First-principles data

According to transition-state theory with Eckart tunneling on PBE0-D3(BJ)//ωB97X-D3(BJ), the gas-phase ligand exchange SiHCl3 + Al(C2H5)3 → SiCl3CH2CH3 + AlH(C2H5)2 (remark: not checked against measurements) has a log10 of the rate constant in cm³ molecule⁻¹ s⁻¹ (100 °C, high-pressure limit) of -24.8, a log10 of the rate constant in cm³ molecule⁻¹ s⁻¹ (200 °C, high-pressure limit) of -23.0, a log10 of the rate constant in cm³ molecule⁻¹ s⁻¹ (300 °C, high-pressure limit) of -21.8 and a log10 of the rate constant in cm³ molecule⁻¹ s⁻¹ (400 °C, high-pressure limit) of -20.9.
According to r²SCAN on r²SCAN+rVV10 geometries, a surface O atom (bonded to 3 Al, and to Nb of the adsorbate; 0.1 Å below the adsorbate-free surface's top heavy atom; O-Al 1.81 to 1.99 Å, O-adsorbate Nb 2.23 Å) beside reacted NbCl5 (split into Cl4Nb (on Al and O) and Cl (on Al)) on pristine α-Al2O3(0001) (coverage 0.73 per nm²) (remark: other products may be lower) has a Bader charge of O (ground state) of -1.57 e and a Bader charge of O (with the core hole, counting its charge) of -0.94 e.
At the PBEsol + Boltzmann transport level, C40 TaSi2 (space group P6_222, hexagonal) (remark: the same calculation in r2SCAN missed its lab check) shows a phonon-limited resistivity at 373 K (along a) of 52.9 μΩ cm, a phonon-limited resistivity at 373 K (along c) of 29.6 μΩ cm and a phonon-limited resistivity at 373 K (averaged over directions) of 41.9 μΩ cm.
At the LDA on r²SCAN+rVV10 geometries level, a free-standing (101) film of 5 cation layers cut from tetragonal (P42/nmc) ZrO2 (indexed on a 3.6 × 3.6 × 5.2 Å cell, with 3 H2O taken up on each face per 45 Å² cell) (remark: not checked against measurements) shows an energy relative to the bulk monoclinic (P21/c) phase and free H2O at 0 K of 2.4 meV per cation and an energy of the crystal that it was cut from relative to the bulk monoclinic (P21/c) phase of 54.7 meV per cation.
At the DD-RSH-CAM level, W on Y's site in cubic Y2O3 (space group Ia-3) (on the 8a site with 6 O neighbours at a mean 2.28 Å) (remark: spin-orbit coupling matters here, and is left out; less sure for a partly filled d or f shell; the host's gap may be too wide) shows a transition level above valence band (+3/+2) of 3.58 eV, a transition level below conduction band (+3/+2) of 3.51 eV, a transition level above valence band (+2/+1) of 4.36 eV, a transition level below conduction band (+2/+1) of 2.72 eV, a transition level above valence band (+1/0) of 4.96 eV and a transition level below conduction band (+1/0) of 2.13 eV.
At the rev-vdW-DF2 level, the reaction MoH(Cp)* → MoH* + (Cp)* on Mo(321) (remark: this method puts whole depositions too far uphill) shows a reaction energy (each species adsorbed separately) of -0.14 eV.
According to r²SCAN+rVV10, the reaction SiH2Cl2(g) → SiHCl2* + H* (dissociative adsorption) at the two atoms of one dimer (bare Ge and bare Ge) on clean germanium (001) 2×1 surface under an equibiaxial in-plane strain of +1.5% (2.64 nm² cell) (remark: not checked against measurements) has an adsorption energy before reaction (negative if bound) of -0.43 eV and a reaction energy (from the separated reactants to the product) of -1.69 eV.
According to r²SCAN+rVV10, the 180° domain wall on (10-10) in wurtzite SiC (the zigzag inversion boundary IDB*, at -4% biaxial strain across the polar axis) (remark: this method missed its lab check) has an expansion across the wall of 1 pm.
At the CCSD(T)-corrected RPA+rSE//r²SCAN+rVV10 level, acetic acid adsorbed on bare β-Si3N4(0001) (coverage 0.67 per nm², intact) (remark: not checked against measurements; the cluster correction is less sure than usual; the surface is metastable, as it has a lower form; at best metastable, as a reacted form is lower in r2SCAN+rVV10) shows an adsorption energy (negative if bound) of -2.40 eV.
At the r²SCAN+rVV10//rev-vdW-DF2 level, CHCHCHCHC* → CCHCHCHC* + H* on Co(0001) (remark: not checked against measurements) shows a reaction energy (each species adsorbed separately) of -0.30 eV.
According to RPBE, a lone Co adatom on stepped Al(111) at the B step (triangular microfacet) (remark: the same calculation in r2SCAN+rVV10 missed its lab check on metal adatoms; the adatom is metastable, as it's lower once it enters or rearranges the surface) has an adsorption energy at the step's foot, from the free atom (negative if bound) of -4.281 eV.
At the harmonic transition-state theory on RPBE//rev-vdW-DF2 level, the SiH2Br(a) → SiH2(a) + Br(a) step on the C49-TiSi2(021) slab terminated by Si (bulk cell with a < c < b) shows a log10 of the forward rate constant in s⁻¹ (200 °C) of 6.4, a log10 of the forward rate constant in s⁻¹ (300 °C) of 7.5, a log10 of the forward rate constant in s⁻¹ (400 °C) of 8.3 and a log10 of the backward rate constant in s⁻¹ (300 °C, per site at unit coverages) of 5.9.
According to r²SCAN ΔSCF, an O atom (of a hydroxyl; neighbours Zn at 1.94 Å (which has 4 O), Zn at 2.03 Å (3 O), Zn at 2.10 Å (4 O); H at 0.984 Å; 0.98 Å from the defect) at interstitial H (charge -1; as a hydroxyl; nearest metals Zn at 2.6 Å, Zn at 2.6 Å, Zn at 2.6 Å, Zn at 2.7 Å and Zn at 2.7 Å) in non-crystalline Ga-Zn oxide of metal composition Ga:Zn = 2:1 (remark: a learned potential made the glass; metals trap two of the electrons, and in HSE06 such forms are almost never as stable as charge +1; includes a lasting rearrangement of the glass; without the cell's charged background, about 0.2 eV higher per unit of positive charge) has a core-level O 1s binding-energy shift (relative to its element's mean in the defect-free film) of 0.54 eV.
At the HSE06//r²SCAN+rVV10 level, AlN(10-10), with one OH on each top Al and one H on each top N, after adsorbing 6.5 HCl per nm² (0.93 nm² cell) (remark: a rebuilt layer, which a real surface needn't reach; the starting surface has a lower form) shows a highest occupied level of the slab's upper half (relative to vacuum) of -7.24 eV and a lowest unoccupied level of the slab's upper half (relative to vacuum) of -1.84 eV.
At the harmonic transition-state theory on r²SCAN+rVV10//rev-vdW-DF2 level, CHNH2* → CHNH* + H* on Ru(10-15) (remark: the same calculation in rev-vdW-DF2 missed its lab check on barriers) shows a log10 of the forward rate constant in s⁻¹ (200 °C) of 7.1, a log10 of the forward rate constant in s⁻¹ (300 °C) of 8.1, a log10 of the forward rate constant in s⁻¹ (400 °C) of 8.8 and a log10 of the backward rate constant in s⁻¹ (300 °C, per site at unit coverages) of -0.4.
According to LAK on r²SCAN geometries, an O atom (bonded to 2 In and 1 Ga at 1.83 to 2.18 Å) in amorphous InGaZnO4 of low density (5.53 g/cm³) (defect-free, quenched sample 7) (remark: such values missed their lab check; a learned potential made the glass) has a quadrupole coupling C_Q of ¹⁷O of 4.13 MHz.